Computed values

crystal & symmetry & case & method & remark & result \\
\hline
a-InGaZnO$_4$ model prepared by cooling at 270 K/ps & - & O atom (bonded to 2 In and 1 Zn; to 2 In and 1 Ga without the defect; 2.59 Å from the defect) at an O vacancy holding one H (charge -1; as H on metal; the missing O was bonded to 2 In and 1 Ga; nearest metals Zn at 1.7 Å, In at 2.0 Å, In at 2.5 Å, Zn at 3.0 Å and Ga at 3.5 Å) & HSE06 on r2SCAN geometries & such values missed their lab check; a learned potential made the glass; it may ionize in a larger cell; metals trap two of the electrons, and in HSE06 such forms are almost never as stable as charge +1; the sign means little, as η is near 1 & quadrupole coupling C_Q of ¹⁷O 2.60 MHz \\
isolated system of one neutral oxygen atom and one neutral palladium atom & - & lowest electronic state found, relative to the separated-atom limit & scalar-relativistic CCSD(T) & not checked against measurements & interaction energy (1.3 Å apart) 6.066 eV; interaction energy (1.4 Å apart) 1.841 eV; interaction energy (1.5 Å apart) -0.469 eV; interaction energy (1.6 Å apart) -1.712 eV \\
monoclinic HfO2 & P21/c & Cr on Hf's site, charge +1, spin 1/2, about C1 symmetry, nucleus: O with 1 Cr at 1.83 Å and 2 Hf at 2.10 to 2.12 Å, 1.83 Å from the atom with the most spin & HSE & - & principal ¹⁷O hyperfine value (smallest in size) 5.09 MHz; principal ¹⁷O hyperfine value (middle in size) -8.07 MHz; principal ¹⁷O hyperfine value (largest in size) 16.8 MHz; core-polarization part of the isotropic ¹⁷O hyperfine coupling -4.02 MHz \\
Sn-O bond breaking by aqueous HF/H$_3$O⁺ etchant in the Sn(OH)$_3$-OSi(OH)$_3$ cluster model of Sn silicate & - & 3 extra explicit H2O, [preassociated etchant] = 1 M, via initial coordination of the entering group to the metal & r2SCAN-D4/SMD//B3LYP-D4 & this method missed its lab check; in ωB97M-V/SMD it lies below a neighboring minimum, so is no barrier from that side; includes the metal's uptake of water; the metal may hold too few waters; forms with a further bridge, which can be much lower, were left out & Gibbs energy of the second transition state relative to the separated reactants (2 H transfers, 25 °C) -73.1 kJ/mol \\
(10-11)[1-210] symmetric tilt grain boundary in AlB2-type TiB2 & - & - & GGA-PBEsol & not checked against measurements & work of separation 3.98 J/m² \\
rutile SnO$_2$ & P4$_2$/mnm, #136 & H in an interstitial position complexed with substitutional Zn on the Sn site, charge state -1 & r²SCAN & - & Bader charge of O (mean over 2 atoms 3.0 Å from the defect's centre) -1.29 e; Bader charge of O (one atom 3.1 Å from the defect's centre) -1.30 e; Bader charge of Sn (one atom 3.1 Å from the defect's centre) 2.56 e; Bader charge of Sn (one atom 3.2 Å from the defect's centre) 2.58 e; Bader charge of O (one atom 3.4 Å from the defect's centre) -1.30 e; Bader charge of Sn (one atom 3.8 Å from the defect's centre) 2.58 e \\
a-SiO$_2$ (4.1 OH/nm²) & - & etch step (*O)Si(OH)3 + H2O(g) → *OH + Si(OH)4(g) (H2O breaking the last Si-O back bond; once the site has reacted with 2 H2O), Si center with Si-O distances of 1.62, 1.63, 1.63 and 1.63 Å before reaction, 1.63 Å bond cleaved, 1.45 nm² simulation cell & r2SCAN+rVV10 & one patch of a glass that a learned potential made; one site of one small amorphous model; the surface is metastable, as it has a lower form & highest occupied level of the slab (after the step, with any gaseous product gone, relative to vacuum) -7.95 eV; lowest unoccupied level of the slab (after the step, with any gaseous product gone, relative to vacuum) -1.71 eV; change in the cell's outward dipole (after the step, with any gaseous product gone, from the surface before the step) -0.09 e Å \\
melt-quenched Ta$_3$SiN$_2$ film of about 10 Å thickness between two fcc Cu(111) crystals & - & energetically lowest of 3 small configurations, bottom layer first, close-packed directions parallel, twinned leads & r2SCAN + Landauer transport & this method missed its lab check on sharp joins of pure metals; a learned potential made the glass & specific resistance 2.60 fΩ m²; mean electron reflection probability 74.4 %; Landauer conductance per area 0.2858 ×10¹⁵ S/m² \\
V_O defect in amorphous In-Ga-Zn oxide, In/Ga/Zn = 5/1/3 & - & averaged over samples & HSE06 (relaxed in HSE06) + transition-state theory with r2SCAN prefactors & a learned potential made the glass; not checked against measurements & log10 of the defect's diffusivity in cm²/s (charge +2, at 100 °C) -20.2; log10 of the defect's diffusivity in cm²/s (charge +2, at 200 °C) -16.2; log10 of the defect's diffusivity in cm²/s (charge +2, at 300 °C) -13.6; log10 of the defect's diffusivity in cm²/s (charge +2, at 400 °C) -11.8 \\
a-In–Ga–Zn–O with cation ratio In:Ga:Zn = 5:1:6 & - & O atom (bonded to 4 In at 2.09 to 2.45 Å), sample 3, generated by quenching, no defect introduced & LAK on r2SCAN geometries & such values missed their lab check; a learned potential made the glass & quadrupole coupling C_Q of ¹⁷O -2.26 MHz \\
GaAs (F-43m) with C on 3.7% of the As sites (8.1×10²⁰ cm⁻³) & - & periodic array of neutral dopants, at the undoped r2SCAN lattice, site symmetry -43m & r²SCAN & not checked against measurements & mean nearest-neighbor distance of C 2.068 Å; displacement of C from the lattice site 0.00 Å; mean nearest-neighbor distance of the replaced atom in the undoped host 2.454 Å \\
adsorbate-free GaN(10-10) & - & etch step *NH2 + *NH → *N + NH3(g) (NH3 forming from NH2 and a neighbouring NH; once the site has reacted with 3 HCl), A$_{cell}$ = 0.99 nm² & r2SCAN+rVV10 & charges from the smooth valence density & Bader charge of the reacting H atom at the transition state 0.46 e \\
CH$_2$CNHCH adsorbed on the Ru (0001) facet & - & - & optB88-vdW//rev-vdW-DF2 & the same calculation in rev-vdW-DF2 missed its lab check & formation energy (against CH4(g), NH3(g) and H2(g)) 2.85 eV \\
gas-phase reaction CH3NHCHCH2 → CH3NCHCH2 + H & - & - & rev-vdW-DF2//PBE0-D3(BJ) & not checked against measurements & reaction enthalpy at 298 K 352.9 kJ/mol \\
Ti & P6$_3$/mmc, #194 & under uniaxial tension along [2-1-10], all other stress components relaxed & RPBE & in r2SCAN the structure is unstable, or nearly so, even before it's strained; sensitive to the electronic smearing & true tensile stress (at 1% tensile strain) 1.15 GPa; true tensile stress (at 2.5% tensile strain) 2.61 GPa; true tensile stress (at 5% tensile strain) 3.88 GPa; true tensile stress (at 6.2% tensile strain) 3.99 GPa; true tensile stress (at 7.5% tensile strain) 3.94 GPa; true tensile stress (at 10% tensile strain) 3.78 GPa \\
bare RuAl(110) & - & C atom (bonded to 2 O and C, and to Ru of the surface) of intact adsorbed acetic acid, coverage 1.00 per nm² & PBEsol ΔSCF on r2SCAN+rVV10 geometries & not checked against measurements & core-level C 1s binding-energy shift (relative to C bonded to 2 O and C in gaseous AcOH, after adding the adsorbate-free surface's work function) -3.40 eV \\
single-atom Sb on a free-standing graphene monolayer with a 4-atom vacancy (central C + 3 first neighbours) & - & - & r2SCAN+rVV10 & not checked against measurements; leaving the opening costs more & barrier to pass through the sheet from where it lands 1.89 eV \\
C replacing O in amorphous Al$_2$O$_3$ between molybdenum (110) electrodes & - & in the interfacial atomic layer of the electrode at interface 1, 1 Al and 3 Mo nearest neighbours, areal density 8.9×10¹³ cm⁻² & GGA-PBEsol & one site in one model; the defect moves or rebonds away from this site; another form of the defect shifts it differently; only its sign was checked against measurements & shift of the electron barrier (positive if the effective work function rises) 0.04 eV \\
polar orthorhombic (Pca21) ZrO2 with Se on 1.56% of the anion sites & - & unstrained Zr$_{32}$O$_{63}$Se supercell & r2SCAN+rVV10 & - & volume per cation site 34.29 Å³; mean polar displacement of the anions from their fluorite sites 0.306 Å \\
elementary step Co(PF$_2$)(PF$_3$)* → Co(PF$_2$)* + PF$_3$* on CoAl(110) with mixed Al/Co termination & - & - & optB88-vdW//rev-vdW-DF2 & this method puts whole depositions too far uphill & reaction energy (each species adsorbed separately) -0.04 eV \\
Fd-3m Ge with [Ga_Ge] = 1.4×10²¹ cm⁻³ (3.12% of lattice sites) & - & periodic array of neutral dopants, at the undoped r2SCAN lattice, conduction band edge taken at L & r²SCAN & the same calculation in HSE06 missed its lab check & change from spin-orbit coupling in the optical effective mass (undoped host with as many holes in rigid bands) 9 % \\
isolated system of one neutral helium atom and one neutral lutetium atom & - & lowest electronic state found, relative to the separated-atom limit & scalar-relativistic ωB97M-V & not checked against measurements & interaction energy (0.8 Å apart) 52.26 eV; interaction energy (0.9 Å apart) 34.39 eV; interaction energy (1 Å apart) 23.00 eV; interaction energy (1.1 Å apart) 15.43 eV; interaction energy (1.2 Å apart) 10.33 eV; interaction energy (1.3 Å apart) 6.896 eV \\
H2O adsorbed on Ni-terminated δ-Ni2Si(100) (axes b < a < c) & - & - & optB88-vdW//rev-vdW-DF2 & the same calculation in rev-vdW-DF2 missed its lab check on binding energies & harmonic free energy of adsorption at 10 Pa (200 °C) 0.40 eV; harmonic free energy of adsorption at 10 Pa (300 °C) 0.61 eV; harmonic free energy of adsorption at 10 Pa (400 °C) 0.81 eV \\
gaseous TaOI & - & name: iodooxotantalum & ωB97M-V//ωB97X-D3(BJ) & the singlet is spin-contaminated, so the true gap may differ much; a ground state's spin is unsure & electronic energy of the singlet relative to the triplet 0.02 eV \\